DFT results

DFT (PBEsol) gives Ba4Al4P4ON in Cmmm an enthalpy of formation of -1.06 eV per atom.
DFT (r2SCAN) gives CaLa$_{2}$HfO$_{6}$ in P2$_{1}$/c, No. 14 an enthalpy of formation of -3.69 eV per atom.
r²SCAN+SOC gives PtCu2Al in I-4m2 (remark: doubtful: it includes the strain energy of another functional's geometry) an enthalpy of formation of -0.50 eV per atom.
DFT (r2SCAN) gives Ti$_{3}$Ni in Cmcm, No. 63 an enthalpy of formation of -0.15 eV per atom.
DFT (r2SCAN) gives Cd$_{2}$Hg$_{2}$SeTe$_{2}$S in Cm, No. 8 an enthalpy of formation of -0.41 eV per atom.
DFT (PBEsol) predicts that Tl2PtCl5Br in I4mm has an enthalpy of formation of -0.81 eV per atom.
r²SCAN+D3(BJ)-ATM+SOC gives SrCu$_{2}$Si$_{2}$ in I4/mmm, No. 139 (remark: doubtful: it includes the strain energy of another functional's geometry) an enthalpy of formation of -0.39 eV per atom.
hybrid DFT (HSE06) gives Mn3SnN in Cmcm (remark: doubtful: it relaxed to a cell whose proportions differ from the given one's by over 8%) an enthalpy of formation of -0.14 eV per atom.